We ran r2SCAN on HSE06 geometries on the Vac_C–Be_C complex in cubic diamond (carbon) (charge -2, spin 1, about C3v symmetry, nucleus: C with 4 C at 1.54 to 1.56 Å, 2.47 Å from the atom with the most spin, mean of 3 alike) (remark: in a test radical the isotropic part was over 25% off the all-electron value) and found that its carbon-13 contact hyperfine coupling is 13.2 MHz and its ¹³C anisotropic hyperfine parameter b (A∥ = a + 2b) is 1.76 MHz.

We ran HSE06 hybrid DFT on interstitial H next to vanadium on the Si site in 4H-carborundum (4H polytype, charge +1, spin 1/2, on the quasi-cubic site of Si, about C1 symmetry, nucleus: C with 3 Si at 1.87 to 1.91 Å and 1 V at 1.89 Å, 1.89 Å from the atom with the most spin) and found that its carbon-13 contact hyperfine coupling is -17.2 MHz, its ¹³C anisotropic hyperfine parameter b (A∥ = a + 2b) is -1.86 MHz, its Voronoi spin population of the atom is -0.043 electrons, its Ns↑ − Ns↓ in the atom's PAW sphere is -0.003 electrons and its local p-channel spin population (PAW-sphere projection) is -0.031 electrons.